First-principles data

Within MPB, on r2SCAN+rVV10 with the gap of HSE06, PtHfS4 (R-3m, no. 166) is found to have a minimum center-to-center spacing of two waveguides at a wavelength of 1310 nm of 921 nm.
YCu3S3 (R-3, no. 148) was studied in MPB, on r2SCAN with the gap of HSE06, where its minimum center-to-center spacing of two waveguides at a wavelength of 1310 nm equals 1111 nm.